Simulation summary

Formula & Space group & System & Functional & Remark & Result & measured \\
\hline
NbSeCl3 & #13 & oxygen substitutional on chlorine (OCl), on the 4g position, fractional coordinates 0.25, 0.05, 0.8 & r2SCAN+rVV10 with HSE06 band edges & - & unpaired electrons (charge +1) 0.00; unpaired electrons (charge 0) 1; unpaired electrons (charge -1) 0.00 & - \\
BaTa2O6 & P-31m & K on Ba's site, in the growth that favours it most & r2SCAN with HSE06 band edges & - & formation energy with Fermi level at valence band top (charge +1) 1.96 eV; formation energy with Fermi level at valence band top (charge 0) 2.06 eV; formation energy with Fermi level at valence band top (charge -1) 3.11 eV & - \\
Ba2CaIn2P4 & #12 & (001) face, Ba termination above P & r2SCAN+rVV10 & The ionisation energy lies outside the usual range, so it may be wrong & tensile surface stress averaged over directions -0.9 N/m & - \\
BiV0.75As0.25O4 & #88 & randomly mixed alloy & r2SCAN & - & mixing energy -1.0 meV/atom; interaction parameter -0.031 eV per shared site; density 7.19 g/cm³; volume above Vegard's law 0.0 % & - \\
Cu3MgFe2O8 & #166 & (10-11) face, a half-occupied layer of O termination above Fe & r2SCAN & - & work function 5.7 eV & - \\
beta-Si3N4 & #176 & phosphorus–hydrogen complex (P_Si–H_i) & HSE06 & - & metastable transition level above valence band (+2/+1) 3.33 eV; metastable transition level below conduction band (+2/+1) 2.45 eV; metastable transition level above valence band (+1/0) 1.27 eV; metastable transition level below conduction band (+1/0) 4.51 eV; metastable transition level above valence band (0/-1) 4.51 eV; metastable transition level below conduction band (0/-1) 1.27 eV & - \\
ZnIn2Se4 & I-4 & neutral In vacancy, site 2c at 0 0.5 0.25, In-rich & r2SCAN+rVV10 & - & defect formation energy 3.6 eV & - \\
CaGeO3 wollastonite & P-1 & O vacancy, site 2i at 0.26 0.32 0.27, in the growth that favours it most & r2SCAN with HSE06 band edges & further charges may be stable & formation energy with Fermi level in mid gap 0.45 eV & - \\
Ba3Ga4Si2 & #12 & (001) face, Ga termination above Ba and Si & r2SCAN & - & surface energy 0.6 J/m² & - \\
wurtzite GaN & P63mc & Fe on Ga's site & r2SCAN & - & transition level above valence band (0/-1) 2.51 eV & GaN (P63mc): defect level below the conduction band = 0.58 eV (for Fe, acceptor, Ga site, trap E3, DLTS activation energy) \\
CaSc2S4 & #62 & vacancy on the scandium sublattice (VSc), 4c site (0.06, 0.25, 0.39) & HSE06 & further charges may be stable & transition level above valence band (+1/-1) 0.69 eV; transition level below conduction band (+1/-1) 1.57 eV; transition level above valence band (-1/-3) 1.09 eV; transition level below conduction band (-1/-3) 1.18 eV & - \\
Th2O(PO4)2 & Cmce & Zr on Th's site, in the growth that favours it most & r2SCAN with HSE06 band edges & - & formation energy with Fermi level at valence band top (charge 0) 0.65 eV; formation energy with Fermi level at valence band top (charge -1) 6.59 eV; formation energy with Fermi level at valence band top (charge -2) 13.59 eV & - \\
Mg2.25Sn0.75N2 & #206 & randomly mixed alloy & r2SCAN & The cell didn't keep the structure that is given, since its atoms moved up to 1.9 Å from their sites and it was strained by 6%, so its values are those of a distorted form & mixing energy 85.1 meV/atom; interaction parameter 0.756 eV per shared site; density 4.06 g/cm³; volume above Vegard's law 2.8 % & - \\
Cs2Ni(NO3)4 & #2 & - & r2SCAN+U & - & energy of formation -0.9 eV per atom & - \\
Bi2(SO4)3 & #15 & (100) face, O termination above O, from the bulk band edges & r2SCAN & - & ionization potential 8.3 eV & - \\
Mg4NiPt3 & #139 & (101) face, a half-occupied layer of Ni termination above Mg & r2SCAN & - & surface energy 1.5 J/m² & - \\
Cd3Se2S & #9 & selenium self-interstitial (Se_i) & HSE06 & - & transition level above valence band (+2/+1) 0.14 eV; transition level below conduction band (+2/+1) 1.55 eV; transition level above valence band (+1/0) 0.50 eV; transition level below conduction band (+1/0) 1.19 eV & - \\
ZnBeGe2N4 & #82 & vacancy on the germanium sublattice (VGe), Wyckoff 2d, x = 0, y = 0.5, z = 0.75, chemical potentials from the competing phases the host would decompose into & r2SCAN with HSE06 band edges & further charges may be stable & formation energy with Fermi level at valence band top (charge +4) 3.51 eV; formation energy with Fermi level at valence band top (charge +3) 3.80 eV; formation energy with Fermi level at valence band top (charge +2) 4.19 eV; formation energy with Fermi level at valence band top (charge +1) 5.39 eV; formation energy with Fermi level at valence band top (charge 0) 7.17 eV; formation energy with Fermi level at valence band top (charge -1) 9.16 eV & - \\
MnIr0.75Pd0.25 & #123 & randomly mixed alloy & r2SCAN & - & volume 14 Å³ per atom & - \\
SrCa(CO3)2 & #26 & - & r2SCAN with HSE06 band edges & only lower bounds & n type limit below conduction band 2.01 eV & - \\
Rb2Pt(CN)4 & Imma & (101) surface, ending in N over C, from the bulk band edges & HSE06 & - & ionization potential 6.9 eV & - \\
M'-type TmTaO4 & - & (11-1) face, O termination above 2 O, from the bulk band edges & HSE06 & 4f levels left out & electron affinity 2.7 eV & - \\
CdGe(As0.104P0.896)2 & #122 & randomly mixed alloy & HSE06 & - & gaps to the conduction edge at other points (zone-boundary point k = (0.5, 0.5, 0)) 1.89 eV & - \\
CaAlB3O7 & Cmme & (010) surface, ending in BO over 2 O, from the bulk band edges & r2SCAN & - & electron affinity 2.6 eV & - \\